Simulation summary

1. tetragonal Mo$_{5}$GeB$_{2}$ in #140: r2SCAN+rVV10 average volume per atom 12.8 Å3/atom
2. +1.3%-strained Al$_{48}$N$_{48}$ containing Se as an impurity: VASP (PBEsol, Makov-Payne) depth of the transition level between the +1 and −1 charge states -0.212 eV, optical ionization energy E$_{opt}$ 0.516 eV
3. tetragonal Ru$_{3}$Ta$_{6}$La in #123: r2SCAN meta-GGA D$_{calc}$ 14.16 g/cm^3, formation energy with respect to competing phases 81 meV per atom, E$_{coh}$ 7.30 eV/atom, DOS(E$_{F}$) 0.79 per eV per atom
4. orthorhombic CdNaPO$_{4}$ in #43: r2SCAN+rVV10 calculated min. direct gap 2.65 eV
5. orthorhombic Ni$_{2}$TbB$_{6}$ in #65: r2SCAN meta-GGA D$_{calc}$ 6.94 g/cm^3, DOS(E$_{F}$) 0.211 per eV per atom
6. monoclinic GaPbBaF$_{7}$ in #12: r2SCAN meta-GGA average volume per atom 16.1 Å3/atom
7. sulvanite Cu3VS4 in P-43m: r2SCAN+rVV10 heat of formation -0.70 eV/atom
8. tetragonal BiSr$_{2}$F in #123: r2SCAN+rVV10 net spin moment 0.00 μ_B/atom